Calculated properties

According to PBE, Pb2NbTiO6 in P4/mmm (+3% uniaxial strain along [110]) has an electronic density of states near the Fermi level (within about 0.2 eV) of 0.257 states/eV per atom, a highest spin moment of any atom of 0.000 μ_B, an energy difference ΔE with respect to the unstrained lattice of 5.914 meV per atom and a σ_uniaxial (tensile > 0) of 5.163 GPa.